La2MgZn2 (Cmmm) by r²SCAN => nearest neighbours (Zn–Zn) 2.70 Å, nearest neighbours (Mg–Zn) 3.13 Å, nearest neighbours (La–Zn) 3.18 Å